Calculated properties

Calculations on LiZrCu4 (F-43m) with DFT-PBEsol yield an atomic volume of 13.5 Å³/atom. Calculations on AuPS2 (Pm) (biaxially strained by +2% in the (100) plane) with rev-vdW-DF2 yield an atomic volume of 22.7 Å³/atom. With vdW-DF3-opt1, we obtain for Mg5Cu (P-62m) an atomic volume of 19.4 Å³/atom. With rigid-ion Morse (force field), we obtain for NiAs-type BaO (P63/mmc) an atomic volume of 20.9 Å³/atom.